Calculated properties

(2×1)-reconstructed silicon (100) surface with one fluorine atom bonded to each dimer atom, one impact of a neutral 25 eV Kr atom, θ = 0°, impact point 0.1 Å from the uppermost Si atom, impact parameter 0.59 Å to an F at +1.5 Å and 0.10 Å to an Si at 0 Å relative to the top, Ts = 0 K | r2SCAN molecular dynamics (remark: not checked against measurements; one trajectory, not a mean) | N_broken, slab bonds still broken between remaining atoms after relaxing: 3 | number of bonds created between the surviving slab atoms after relaxation: 3
β-Si3N4(0001) with 6.0 NH2 and 6.0 NH per nm², after 4.0 exchanges per nm² of NH2 for Cl, one impact of a neutral 25 eV Ar atom, incident along the normal, aimed at a point 0.1 Å from the highest Si atom, on a line that passes 0.53 Å from H 0.8 Å above the top and 0.93 Å from N at the top, slab at 0 K | r2SCAN molecular dynamics (remark: not checked against measurements; one trajectory, not a mean) | final count N_broken of broken slab bonds: 0.00
MoS2 monolayer, one impact of a neutral 25 eV Xe atom, incident along the normal, aimed at a point 0.1 Å from the highest Mo atom, on a line that passes 1.77 Å from S at the top and 1.80 Å from S at the top, slab at 0 K | r2SCAN molecular dynamics (remark: not checked against measurements; a longer run might end differently; one trajectory, not a mean) | final count N_broken of broken slab bonds: 0.00
initially bare TiN(100), after 2.8 exchanges per nm² of N for 3 Cl, one impact of a neutral 25 eV Ar atom, incident along the normal, aimed at a point 0.1 Å from the highest Ti atom, on a line that passes 0.10 Å from Ti at the top and 0.09 Å from N 1.9 Å below the top, slab at 0 K | r2SCAN molecular dynamics (remark: not checked against measurements; one trajectory, not a mean) | final count N_broken of broken slab bonds: 0.00
chlorinated m-HfO2(-111) with 2.3 singly coordinated and 6.9 bridging Cl per nm², one impact of a neutral 15 eV Ar atom, incident along the normal, aimed at a point 0.1 Å from the highest atom, which is Cl, on a line that passes 0.07 Å from Cl 2.1 Å above the top and 0.70 Å from Hf 0.2 Å below the top, slab at 0 K | r2SCAN molecular dynamics (remark: not checked against measurements; one trajectory, not a mean) | final count N_broken of broken slab bonds: 0.00
bare Mo(110), one impact of a neutral 75 eV Ar atom, incident along the normal, on a line that passes 0.87 Å from Mo at the top and 0.84 Å from Mo 2.1 Å below the top, slab at 0 K | r2SCAN molecular dynamics (remark: not checked against measurements; not converged with the k-mesh; one trajectory, not a mean) | N_broken, slab bonds still broken between remaining atoms after relaxing: 33 | number of bonds created between the surviving slab atoms after relaxation: 16
OH-terminated α-Al2O3(0001) with 15.3 bridging OH per nm², one impact of a neutral 25 eV Ar atom, normal incidence aimed 1.44 Å from H and 0.95 Å from O, the first 0.8 Å above the top and the second at the top, slab at 0 K | r2SCAN molecular dynamics (remark: not checked against measurements; a longer run might end differently; one trajectory, not a mean) | final count N_broken of broken slab bonds: 0.00
pristine amorphous InGaZnO4 surface, one impact of a neutral 5 eV H atom, along the surface normal, aiming point 0.1 Å from the uppermost In atom, trajectory missing O at the top by 1.69 Å and In 1.2 Å below the top by 0.10 Å, 0 K slab | r2SCAN molecular dynamics (remark: not checked against measurements; one trajectory, not a mean; a learned potential made the glass) | final count N_broken of broken slab bonds: 0.00